Crystal & System & Theory & Remark & ΔEFS of a substitutional solute, bulk CoSi site to CoSi fracture surface (negative if bound) [eV] \\
\hline
As substituting for Si at the coincidence interface of B20 CoSi(001) with Ti-terminated TiN(111) & one solute atom per 1.15 nm², matched at 6:15 surface cells, rotated by 0°, TiN strained by 1.5% and -2.4% & DFT-r2SCAN & not checked against measurements; an idealized interface, with no sites tried inside the TiN; the host has moments that may be an artifact; the interface was relaxed in a higher electronic state; the conductor would break within itself first & -1.74 \\